Computed values

hafnium zirconate (Pc), Va_Zr, total magnetic moment 1 μB for q = -1 and 0 μB for q = -2; HISS (remark: this method missed its lab check); double acceptor level (-1/-2) above Ev: 2.38 eV; double acceptor level (-1/-2) below Ec: 4.11 eV
surface-hydroxylated α-Al₂O₃(0001) with bridge-bonded OH at an areal density of 15.3 nm⁻², gain peak (mostly the O-H stretch of weakly hydrogen-bonded OH bonded to two Al) in the infrared difference spectrum (after less before, reacting groups only, field normal to the surface, 20 cm-1 line width) of the step O-H* + SiH2Cl2 → O-SiH2Cl* + HCl, slab model with a cell area of 1.4 nm²; r2SCAN+rVV10 (remark: such values missed their lab check in r2SCAN+rVV10; the product may have lower forms); ν̃_harm: 3795 cm^-1